First-principles data

Task: estimate the HSE06 result for copper beryllium oxide (CuBe$_2$O$_3$) [P4$_2$/mmc] (temperature: 300).
Answer: four-phonon scattering rate normalized to the total rate for heat-carrying phonons at 300 K (BTE at the HSE06 level) 3.2 % and phonon mean free path at 50% cumulative lattice thermal conductivity at 300 K (BTE, HSE06) 52.5 nm

Q: What does PBEsol, with independent particles give for HfTaGeAs$_3$ [Pmm2] (gap: HSE06, wavelength: 365, period: 100, width: 30, height: 150)?
A: The refractive index n of the film at 365 nm is 3.42 and the film extinction coefficient at 365 nm is 2.95.